Calculated properties

Crystal & System & Method & Remark & Result \\
\hline
bare Ta(110) slab & C atom (in CO; bonded to O, and to 3 Ta of the surface) of the adsorbed product of the step Ru(dmbd)(CO)3 → Ru(dmbd)(CO)2* + CO* (dmbd = 2,3-dimethylbutadiene), coverage 0.81 per nm² & RPBE ΔSCF on r²SCAN+rVV10 geometries & its lab check passed, but had no case like this; the product may have lower forms & E_B(C 1s) (E_F = 0, calibrated to one experimental line) 284.19 eV \\
hydroxylated monoclinic HfO2(-111), with 2.3 terminal OH and 2.3 bridging OH per nm² & C atom (in C5H13O2Si; bonded to 2 H, C and Si) of the adsorbed product of the step O-H* + Si(nPr)(OMe)3 → O-Si(nPr)(OMe)2* + MeOH, coverage 0.76 per nm² & PBEsol ΔSCF on r²SCAN+rVV10 geometries & its lab check passed, but had no case like this; the product may have lower forms & C 1s BE (vs. E_vac of the adsorbate-free surface, one-point calibration to experiment) 288.90 eV \\
dehydrated a-SiO2 surface carrying free OH groups (1.4 per nm²) alongside strained, exposed Si atoms & C atom (bonded to 3 H and Si; C-Si 1.84 Å) of intact adsorbed SiMe2(NMe2)2, coverage 0.69 per nm² & HSE06 ΔSCF on r²SCAN+rVV10 geometries & its lab check passed, but had no case like this; one small patch, and a learned potential made the glass; the surface is metastable, as it has a lower form & C 1s BE (vs. E_vac of the adsorbate-free surface, one-point calibration to experiment) 290.29 eV \\
bare (100)-oriented silicon surface with asymmetric dimers in a primitive (2×2) pattern & C atom (bonded to H and 2 C; one of 2 alike) of intact adsorbed benzene, coverage 0.85 per nm² & r²SCAN ΔSCF on r²SCAN+rVV10 geometries & - & C 1s BE (vs. E_vac of the adsorbate-free surface, one-point calibration to experiment) 289.06 eV \\